Computed values

When the etch step CHF3(g) → CHF2 (on 1 O) + F (on 1 Ga), with the surface's O-Ga parted (CHF3 breaking its C-F bond) on bare amorphous InGaZnO4 (1.16 nm² cell) is calculated with r2SCAN+rVV10 (remark: one patch of a glass that a learned potential made), the F-C distance at the transition state (a bond that the reaction breaks) is 2.23 Å and the lower bound on the transition state's imaginary frequency is 379 cm-1.